With PBE+D3(BJ), we obtain for an ultrathin sheet of 1T-Nb2CS2 (3L) a near-Fermi-level density of states (DOS, window half-width ≈ 0.2 eV) of 0.278 states/eV per atom.